Computed values

Crystal, System, Method, Remark, In-O Wiberg bond order (bond to the leaving group), Partial charge on the central In from IAO population analysis [e], IAO-derived partial atomic charge on the O being displaced [e], Wiberg bond order of the In–O bond being formed
second transition state for In–O bond cleavage in the In₂O₃ cluster model In(OH)F(H₂O)-OIn(OH)₂(H₂O) by HF and H₃O⁺ in aqueous solution, "3 further explicit waters, etchant at 1 mol/L, its parts already together, a path on which the metal first binds the new group; at this point: In-O forms and In-O breaks", ωB97M-V/SMD//B3LYP-D4, a structure keeps a stray imaginary mode, 0.10, 1.62, -0.89, 0.26